Computed values

formula & space group & functional & total magnetic moment per atom [μB per atom] \\
\hline
Na5V3O8 & F222 & r2SCAN & 0.25 \\